DFT results

Crystal, Case, Method, Remark, "Core-level N 1s binding energy (from the vacuum level of the adsorbate-free surface, calibrated to one measured line) [eV]", Core-level N 1s binding-energy shift (relative to the substrate's own line) [eV], Initial-state part of the N 1s shift (relative to the substrate's own line) [eV], Final-state (screening) part of the N 1s shift (relative to the substrate's own line) [eV]
(0001) face of beta-Si₃N₄ bearing 6.0 NH₂ and 6.0 NH species per square nanometre, "N atom (in C4H13N2Si; bonded to H, C and Si; donating an H bond to N) of the adsorbed product of the step N-SiH2(NHtBu)* + NH2 → N-SiH(NH2)(NHtBu)* + H (earlier: SiH2(NHtBu)2 binds at N-H and loses NHtBu as tBuNH2), surface coverage 0.67 nm⁻²", r²SCAN ΔSCF on r²SCAN+rVV10 geometries, "its lab check passed, but had no case like this; the product may have lower forms", 401.96, 1.54, 0.83, 0.71